At the r²SCAN level, BaAuSeF (space group Cmme) shows an average ħω_LO of 24 meV.
According to r2SCAN + spin-orbit coupling, holes in the valence band of Na3Al(HPO4)(PO4)(OH) (space group C2/m) (remark: The holes are so heavy that they may hop rather than move in bands, which the calculation assumes) has a maximum S²σ/τ at 300 K of 1.2 ×10¹⁰ W/(m K² s), a maximum S²σ/τ at 600 K of 0.82 ×10¹⁰ W/(m K² s) and a maximum S²σ/τ at 900 K of 1.1 ×10¹⁰ W/(m K² s).
At the r2SCAN+U level, Cu3Ni(OH)6Cl2 (space group R-3m) shows a first-neighbor distance r(O–H) of 0.98 angstrom, a first-neighbor distance r(Cu–O) of 1.98 angstrom, a first-neighbor distance r(H–Cl) of 2.07 angstrom and a first-neighbor distance r(Ni–O) of 2.08 angstrom.
At the r2SCAN+U level, Sr2Cr2OSe2F2 (space group I4/mmm) (remark: without LO-TO splitting) shows a highest phonon wavenumber at q = 0 (without LO–TO splitting) of 467 cm⁻¹.